Calculated properties

formula	space group	case	functional	remark	calculated widest band gap in the vicinity of the Fermi level [eV]	calculated E_gap (HOMO-LUMO) [eV]	expt.
MgCd5S5Se	P3m1	Sb substituting for Se, 1 in 4	r²SCAN	doubtful: the moment doesn't fit the electron count, so bands are partly filled on this k-mesh	0.313	0.000	-
Sc3In3Ga2N8	P2/m	-	HSE	-	2.404	2.404	-
wurtzite-stannite MgCu2SiS4	-	substitutional tungsten on the copper site, 1 in 8	GGA-PBEsol	-	0.633	0.187	undoped MgCu2SiS4 (orthorhombic, Pmn21): band gap = 3.2 eV
In3Al5PAs7	R3m	-	HSE	-	1.413	1.413	-